Formula & Symmetry & Case & Functional & Result \\
\hline
MoGeHf & I4mm & - & optB86b-vdW & density of electronic states g(E) within roughly 0.2 eV on either side of the Fermi level 0.429 states/eV per atom; ⟨vF⟩ 3.117 10⁵ m/s \\
KGdIr₂Se₆ & P4/mmm & -1.2% biaxial strain in the (001) plane & DFT (PBE) & density of electronic states g(E) within roughly 0.2 eV on either side of the Fermi level 0.822 states/eV per atom; spin polarisation near the Fermi level -3.27 %; average in-plane normal stress (+ tensile, − compressive) -1.175 GPa \\